Simulation summary

monoclinic MgLi₂SiSe₂S₂ in #5
functional: optB88-vdW
vL (polycrystal): 4.872 km/s
aggregate shear-wave velocity VS: 2.539 km/s
Debye characteristic temperature from elastic data: 301.6 K

tetragonal Hf₅TaFe₄ in #123, (110)-oriented surface, 8.8-Å-thick slab
functional: HSE06 hybrid DFT
remark: doubtful: it includes the strain energy of another functional's geometry
specific surface energy: 2.6 J m⁻²

Ge2ZrF8 in C2/m, sheet, 3 layers
functional: rVV10
harmonic mean of the directional hole effective masses: 1.674 m₀

orthorhombic Ti₆NbBi in #38
functional: r²SCAN+SOC
formation energy: 0.0 eV/atom

tetragonal Ba₂Ti₂O₅ in #123, Hf substitutional on Ti (Hf_Ti), sublattice concentration 1/8
functional: HSE06 hybrid DFT
N(E) within ~0.4 eV of EF: 0.231 states/eV per atom

monoclinic Co₃Cu₂NiAl₆ in #6
functional: MACE-MPA-0 (machine-learned potential)
G_Hill: 72.44 GPa
isotropic Young's modulus in the Voigt–Reuss–Hill (VRH) scheme: 189.5 GPa
Γ-point frequency of the computational cell's topmost phonon branch: 351.1 cm⁻¹
enthalpy of mixing ΔH_mix from the P2/m end members Co₅NiAl₆ and Cu₅NiAl₆: -13.19 meV atom⁻¹
ν_VRH: 0.308
vL (polycrystal): 6.598 km/s

B1 aluminum nitride, As substitutional on N (As_N), sublattice concentration 1/27
functional: HSE06 hybrid DFT
computed maximum bandgap in the neighbourhood of the Fermi energy: 4.390 eV
computed energy gap between occupied and unoccupied states: 4.390 eV
expt.: undoped AlN (P63mc): band gap 6.0 eV (direct)

hexagonal MgYRh in #189
functional: DFT (PBEsol)
bulk modulus B: 88 GPa

Pt2CuZn in I4/mmm, neutral Zn-on-Pt antisite, 32-atom cell, from the pure elements
functional: PET-OMAD-S (machine-learned potential)
formation energy E_f: -0.2 eV

tetragonal SrCa₂YPt in #123
functional: HSE06 hybrid DFT
N(E) within ~0.4 eV of EF: 0.648 states/eV per atom

orthorhombic InGa₂P₂Sb in #44, (010)-oriented surface, 8.2-Å-thick slab
functional: mTASK
E_vac − E_VBM: 4.3 eV

monoclinic Bi₂Se₃O₁₀ in #15, In substitutional on Se (In_Se) (4-fold site), sublattice concentration 1/6
functional: r²SCAN+rVV10
substitution energy E_sub: 1.5 eV

orthorhombic InSbTe₃ in #62, two-dimensional (2D) nanosheet, 3-layer stack
functional: rVV10
E_vac − E_VBM: 5.1 eV

tetragonal Ta₅NbRh₂ in #115, neutral Ta vacancy (V_Ta) (site 1 of 2), pure-element reservoirs, 32-atom supercell
functional: PET-OMAD-S (machine-learned potential)
formation energy E_f: 3.0 eV

tetragonal La₂Ni₃MnGe₄ in #115, Al substitutional on Ge (Al_Ge) (site 1 of 3), sublattice concentration 1/16
functional: PBEsol+DMFT
largest long-lived d-shell local moment in the paramagnetic state: 3.236 μ_B
max. d-shell μ_inst: 3.463 μ_B

orthorhombic AuCu₂Zn in #25, In substitutional on Zn (In_Zn), sublattice concentration 1/8
functional: DFT (PBEsol)
N(E) within ~0.4 eV of EF: 0.292 states/eV per atom